First-principles data

Calculations on Sr2Ni4Sn3Ge (P-4m2) with r2SCAN meta-GGA yield a calculated band gap of 0.00 eV. With r2SCAN+rVV10, we obtain for K4OBrCl (Cmcm) a calculated band gap of 1.28 eV. With r2SCAN meta-GGA, we obtain for CsNaPtF6 (P312) a calculated band gap of 3.39 eV. With r2SCAN meta-GGA, we obtain for Ca2MgIr4P3 (P-4m2) a calculated band gap of 0.00 eV. With HSE06 hybrid DFT, we obtain for Fr3Hg2Cl7 (I4/mmm) a calculated band gap of 1.55 eV. With HSE06 hybrid DFT, we obtain for Fr2CuMnCl6 (I4/mmm) a calculated band gap of 1.80 eV. With HSE06 hybrid DFT, we obtain for TaFe2Rh (P4/mmm) a calculated band gap of 0.00 eV. With HSE06 hybrid DFT, we obtain for Fe2Ge (Pnma) a calculated band gap of 0.00 eV. With HSE06 hybrid DFT, we obtain for NdMn2O5 (Pbam) (remark: 4f levels left out) a calculated band gap of 3.11 eV. With HSE06 hybrid DFT, we obtain for rhombohedral Bi2Te3 (R-3m) a calculated band gap of 0.86 eV. In experiments on it, the band gap is 0.13 eV (trigonal). With HSE06 hybrid DFT, we obtain for Sr2PtAs3 (Fmmm) a calculated band gap of 0.00 eV. Calculations on K2NaPmBr6 (P21/c) with HSE06 hybrid DFT (remark: 4f levels left out) yield a calculated band gap of 5.57 eV.